Computed values

compound & symmetry & system & functional & volume [Å³/atom] \\
\hline
Pb$_{2}$ZnTe$_{3}$ & P-3m1, #164 & - & r2SCAN & 31 \\
Pb₅SSeTe₃ & I4mm & +0.8% [001] uniaxial strain & GFN1-xTB (tight binding) & 28 \\
MgSnO$_{2}$ & P4mm, #99 & - & SevenNet-0+D3(BJ) (machine-learned potential) & 16 \\
PtPd$_{2}$NiGe$_{4}$ & Pm, #6 & - & PET-OMat-S (machine-learned potential) & 16 \\
PbCdF$_{4}$ & P4/mmm, #123 & under uniaxial strain of +3% in the [110] direction & PBE & 16 \\
TaMo & Cmmm, #65 & - & LAK & 18 \\
Mo$_{2}$CoNiSi$_{2}$ & R-3m, #166 & - & PET-OMat-S (machine-learned potential) & 15 \\
Y2Ga2AlInN6 & P1 & P1 order with 43% unlike pairs & PET-MAD-S 1.6+D3(BJ) (machine-learned potential) & 14 \\